DFT results

According to PBEsol, wurtzite Al0.83Sc0.17N with 4.17% Y on the cation sublattice (stress-free, one quasi-random Al38Sc8Y2N48 cell, single domain) (remark: not checked against measurements) has an e33 piezoelectric coefficient of 2.06 C/m², an e31 piezoelectric coefficient of -0.72 C/m², an e15 piezoelectric coefficient of -0.33 C/m² and a substrate-clamped piezoelectric coefficient (e31,f) of -1.74 C/m².
According to r2SCAN, polar orthorhombic (Pca21) ZrO2 with Ge on 6.25% of the cation sites ((001) film at +1% biaxial strain, one quasi-random Zr30Ge2O64 cell, single domain, axis 1 the long one and 3 along the polarization as counted from fluorite) (remark: not checked against measurements) has an e33 piezoelectric coefficient of -1.97 C/m², an e31 piezoelectric coefficient of -2.83 C/m², an e32 piezoelectric coefficient of -1.98 C/m², an e15 piezoelectric coefficient of -0.52 C/m² and an e24 piezoelectric coefficient of 0.88 C/m².
At the r2SCAN+rVV10 level, strontium-doped ZrO2 in the polar Pca2_1 phase, Sr on 3.12% of cation sites with compensating V_O on 1.56% of O sites ((111) film at -1% biaxial strain, one quasi-random Zr31SrO63 cell, single domain, axis 1 the long one and 3 along the polarization as counted from fluorite) (remark: not checked against measurements) shows an e33 piezoelectric coefficient of -1.88 C/m², an e31 piezoelectric coefficient of -1.33 C/m², an e32 piezoelectric coefficient of -2.07 C/m², an e15 piezoelectric coefficient of -0.20 C/m² and an e24 piezoelectric coefficient of 0.66 C/m².
According to r2SCAN+rVV10, wurtzite AlN with 41.7% Sc on the cation sublattice ((0001) film at 0% biaxial strain, one quasi-random Al28Sc20N48 cell, single domain) (remark: not checked against measurements; functionals disagree widely) has an e33 piezoelectric coefficient of 2.88 C/m².
According to r2SCAN, wurtzite GaN with 8.33% Sc on the cation sublattice ((0001) film at -3% biaxial strain, one quasi-random Ga44Sc4N48 cell, single domain) (remark: not checked against measurements) has an e33 piezoelectric coefficient of 0.45 C/m², an e31 piezoelectric coefficient of -0.67 C/m², an e15 piezoelectric coefficient of -0.45 C/m² and a substrate-clamped piezoelectric coefficient (e31,f) of -0.80 C/m².
At the PBEsol level, wurtzite AlN with C on 4.17% of the anion sites and O on 4.17% of the anion sites (stress-free, Al48C2N44O2 cell, single domain) (remark: not checked against measurements) shows an e33 piezoelectric coefficient of 1.68 C/m², an e31 piezoelectric coefficient of -0.65 C/m², an e15 piezoelectric coefficient of -0.33 C/m² and a substrate-clamped piezoelectric coefficient (e31,f) of -1.18 C/m².
At the LDA level, wurtzite AlN with Ca on 16.7% of the cation sites and Si on 16.7% of the cation sites ((0001) film at 0% biaxial strain, one quasi-random Al32Ca8Si8N48 cell, single domain) (remark: not checked against measurements) shows an e33 piezoelectric coefficient of 1.33 C/m², an e31 piezoelectric coefficient of -0.63 C/m², an e15 piezoelectric coefficient of -0.41 C/m² and a substrate-clamped piezoelectric coefficient (e31,f) of -1.12 C/m².
At the LDA level, wurtzite Al0.67Sc0.33N with 8.33% Be on the cation sublattice and 8.33% O on the anion sublattice (stress-free, one quasi-random Al28Sc16Be4N44O4 cell, single domain) (remark: not checked against measurements; functionals disagree widely) shows an e33 piezoelectric coefficient of 3.91 C/m².
According to LDA, wurtzite ZnO with aluminum substituted on 8.33% of cation sites and a compensating cation-vacancy concentration of 4.17% of cation sites (stress-free, one quasi-random Zn42Al4O48 cell, single domain) (remark: not checked against measurements) has an e33 piezoelectric coefficient of 1.30 C/m², an e31 piezoelectric coefficient of -0.64 C/m², an e15 piezoelectric coefficient of -0.51 C/m² and a substrate-clamped piezoelectric coefficient (e31,f) of -1.30 C/m².
According to PBEsol, polar orthorhombic (Pca21) ZrO2 with Ga on 6.25% of the cation sites and F on 3.12% of the anion sites (stress-free, one quasi-random Zr30Ga2O62F2 cell, single domain, axis 1 the long one and 3 along the polarization as counted from fluorite) (remark: not checked against measurements) has an e33 piezoelectric coefficient of -1.60 C/m², an e31 piezoelectric coefficient of -1.98 C/m², an e32 piezoelectric coefficient of -1.84 C/m², an e15 piezoelectric coefficient of -0.43 C/m² and an e24 piezoelectric coefficient of 0.83 C/m².
At the r2SCAN+rVV10 level, Zn and Hf co-doped wurtzite GaN (8.33% and 8.33% of cation sites, respectively) ((0001) film at -2% biaxial strain, one quasi-random Ga40Zn4Hf4N48 cell, single domain) (remark: not checked against measurements) shows an e33 piezoelectric coefficient of 0.80 C/m², an e31 piezoelectric coefficient of -0.66 C/m², an e15 piezoelectric coefficient of -0.41 C/m² and a substrate-clamped piezoelectric coefficient (e31,f) of -0.91 C/m².
According to LDA, wurtzite AlN with 33.3% Yb on the cation sublattice (stress-free, one quasi-random Al32Yb16N48 cell, single domain) (remark: not checked against measurements) has an e33 piezoelectric coefficient of 2.37 C/m², an e31 piezoelectric coefficient of -0.80 C/m², an e15 piezoelectric coefficient of -0.35 C/m² and a substrate-clamped piezoelectric coefficient (e31,f) of -2.25 C/m².